* Ca2GeSe4 (P21/m): PET-OMAD-S (machine-learned potential) (remark: without LO-TO splitting) maximum zone-center phonon frequency (no LO-TO splitting) 299 cm^-1
* CaEuFe4Si4 (Cmmm), (010) biaxial strain, ε = -3%: AM05+U net magnetic moment μ 1.03 μB/atom
* Mg4YSe5 (I4/mmm): MS0 (remark: doubtful: it includes the strain energy of another functional's geometry) ΔHf -1.39 eV per atom
* Ti3Ni2Cu (P-3m1): DFT-r2SCAN lattice constant a 4.208 Å, length of lattice vector c 5.369 Å, calculated density 6.546 g cm⁻³, average distance from each atom to its closest neighbor 2.535 Å